Computed values

When C6H9ClN2O6S (P21) is calculated with r2SCAN+rVV10, the n-type DOS effective mass is 2.9 m_0, the 300 K effective density of conduction-band states N_C is 1.2e+20 per cm³, the splitting between the lowest and second-lowest conduction bands is 0.00 eV, the hole mass is 2.9 m_0, the effective hole mass for density of states calculations is 3.9 m_0 and the N_v at 300 K is 1.9e+20 per cm³.
We ran r2SCAN+rVV10 on monoclinic Sr₈AuN₂ (strontium gold nitride) (#12) and found that its per-atom electron population of the occupied Au(5d) states is 9.9, its occupied Au 5d band centre relative to E_F is -4.97 eV, its per-atom electron population of the occupied N(2p) states is 4.8 and its occupied N 2p band centre relative to E_F is -2.03 eV.
When tetragonal intermetallic Zr₁₂IrIn₃ (#123) is calculated with DFT (r2SCAN), the reflectance at 450 nm is 54 %, the reflectance at 550 nm is 59 %, the reflectance at 633 nm is 61 % and the reflectance at 650 nm is 61 %.
When rhombohedral SiP₂S₆ (#146) is calculated with r2SCAN+rVV10, the incompressibility is 31 GPa.